First-principles data

Crystal & Method & Remark & Result \\
\hline
crystalline W3ZrC4 on amorphous Al2O3 with 7 O/nm² between them & r2SCAN & a learned potential made the glass & work function of the parted electrode 4.903 eV \\
largely disordered CaIr/a-HfO$_2$ & r2SCAN & a learned potential made the glass & work function of the parted electrode 2.879 eV; unrelaxed work of separation 3.533 J/m² \\
Ta$_3$Mo/a-ZrO$_2$ & r2SCAN & a learned potential made the glass & work function of the parted electrode 4.034 eV; unrelaxed work of separation 3.667 J/m² \\
crystalline TiC/a-HfSiO$_4$, with 4.5 O/nm² at the interface & r2SCAN & a learned potential made the glass & work function of the parted electrode 4.652 eV \\
crystalline TiZrN$_2$/a-HfSiO$_4$, with 2 O/nm² at the interface & r2SCAN & a learned potential made the glass & work function of the parted electrode 4.519 eV; unrelaxed work of separation 2.766 J/m² \\
largely disordered Ca$_3$Mo/a-HfSiO$_4$, with 7 O/nm² at the interface & r2SCAN & a learned potential made the glass & work function of the parted electrode 2.763 eV \\
Ni$_3$Mo/a-HfO$_2$ & r2SCAN & a learned potential made the glass & work function of the parted electrode 4.382 eV; unrelaxed work of separation 2.082 J/m² \\
crystalline TaC/a-HfSiO$_4$, with 4.5 O/nm² at the interface & r2SCAN & a learned potential made the glass & work function of the parted electrode 6.776 eV \\
crystalline ZrAlN$_2$/a-HfO$_2$, with 7 O/nm² at the interface & r2SCAN & a learned potential made the glass & work function of the parted electrode 5.170 eV \\
crystalline NbTaN$_2$/a-ZrO$_2$, with 2 O/nm² at the interface & r2SCAN & a learned potential made the glass & work function of the parted electrode 5.057 eV; unrelaxed work of separation 3.992 J/m² \\
crystalline IrRu/a-Al$_2$O$_3$, with 7 O/nm² at the interface & r2SCAN & a learned potential made the glass & work function of the parted electrode 6.277 eV; unrelaxed work of separation 1.387 J/m² \\
crystalline Ta/a-Al$_2$O$_3$ & r2SCAN & a learned potential made the glass & work function of the parted electrode 4.744 eV; unrelaxed work of separation 3.419 J/m² \\
crystalline TaTl/a-ZrO$_2$ & r2SCAN & a learned potential made the glass & work function of the parted electrode 3.921 eV; unrelaxed work of separation 1.901 J/m² \\
crystalline NiRu on amorphous ZrO2 & r2SCAN & a learned potential made the glass & work function of the parted electrode 4.991 eV; unrelaxed work of separation 1.397 J/m² \\
crystalline VAlC$_2$/a-HfO$_2$ & r2SCAN & a learned potential made the glass & work function of the parted electrode 4.463 eV; unrelaxed work of separation 2.738 J/m² \\
Mg$_3$In/a-Al$_2$O$_3$ & r2SCAN & a learned potential made the glass & work function of the parted electrode 3.513 eV \\